vanadium(IV) carbide (VC) in P6₃/mmc, No. 194
functional: rev-vdW-DF2
remark: without LO-TO splitting
highest optical phonon frequency at Γ: 723 cm-1

SnWO₅ in Pmc2₁, No. 26
functional: PBEsol
ρ: 5.675 g cm⁻³
⟨dNN⟩: 1.850 Å
unit-cell parameter a: 3.428 Å
lattice parameter b: 11.96 Å
unit-cell edge length c: 5.461 Å
⟨dNN⟩ (Sn site, 4-fold coordination): 1.974 Å

SrMg₂N₂ in P3̄m1, No. 164, biaxially strained by -3.6% in the (0001) plane
functional: PBE
ε(0): 20.2

NbSe2, sheet
functional: PBE
electron work function: 4.91 eV

SnGeSiSe₆ in P2, No. 3, biaxially strained by +0.8% in the (100) plane
functional: MACE-MPA-0 (machine-learned potential)
mean atomic volume: 38.4 Å³/atom

titanium orthosilicate (TiSiO₄) in F4̄3m, No. 216, pressure: 1.5 GPa
functional: PBEsol
lowest ω_opt(Γ) (< 0 if imaginary): -66.66 cm-1
one-third of the trace of the high-frequency dielectric tensor: 2.589
n_avg (long-wavelength limit, mean over directions): 1.609
linear birefringence (e-ray index minus o-ray index): 0.000

InB₃N₂P₂ in Pmm2, No. 25
functional: PBE+D3(BJ)
mean atomic volume: 14.3 Å³/atom

21R-SiC in R3m, -0.75% uniaxial strain along [0001]
functional: PBE
mean transverse strain ε_trans: 0.068 %

CsTlPb₂F₆ in R3, No. 146
functional: PBE
ΔHf: -2.32 eV atom⁻¹

rutile germanium(IV) oxide, under uniaxial strain of +1.5% in the [001] direction
functional: PBEsol
calculated smallest direct gap: 1.405 eV
experimental value: unstrained GeO2 (rutile, P42/mnm): optical gap 5.35 eV (direct-allowed transition)

SiGe in Pmma, at 3 GPa
functional: GW (G0W0 from PBEsol)
calculated electronic band gap: 0.78 eV
experimental value: Si0.5Ge0.5 (alloy, amorphous): optical gap 1.45 eV (film, hydrogenated a-Si,Ge:H, about 50 at.% Ge, glow discharge, Tauc plot)

hexagonal GST147 in P3̄m1, No. 164, +2% (0001) biaxial strain, out-of-plane dimension fixed
functional: LDA
E_strain: 8.156 meV per atom
mean biaxial stress (tension positive): 2.060 GPa